Calculated properties

With DFT (r2SCAN), we obtain for interstitial H in amorphous In-Hf oxide (In:Hf = 5:1) (remark: a learned potential made the glass; probably too shallow; leaves out levels buried in the valence band) a standard deviation over sites of the filled Kohn-Sham level of H (charge -1) of 0.16 eV.